DFT results

* wurtzite-type AlN with gallium substituted on 16.7% and lutetium on 16.7% of the cation sites, cell and ions relaxed to zero stress, single Al$_{32}$Ga$_8$Lu$_8$N$_{48}$ SQS cell: HSE06 (remark: the same calculation in r2SCAN+rVV10 missed its lab check) thickness-mode electromechanical coupling coefficient kt² 9.5 %
* wurtzite GaN with B on 4.17% of the cation sites, stress-free, one quasi-random Ga46B2N48 cell: LDA (remark: not checked against measurements) thickness-mode electromechanical coupling coefficient kt² 1.5 %
* wurtzite-type GaN with calcium substituted on 8.33% and germanium on 8.33% of the cation sites, cell and ions relaxed to zero stress, single Ga$_{40}$Ca$_4$Ge$_4$N$_{48}$ SQS cell: PBEsol (remark: not checked against measurements) thickness-mode electromechanical coupling coefficient kt² 1.8 %
* wurtzite-type AlN with beryllium substituted on 8.33% and silicon on 8.33% of the cation sites, cell and ions relaxed to zero stress, single Al$_{40}$Be$_4$Si$_4$N$_{48}$ SQS cell: r²SCAN (remark: the same calculation in r2SCAN+rVV10 missed its lab check) thickness-mode electromechanical coupling coefficient kt² 5.4 %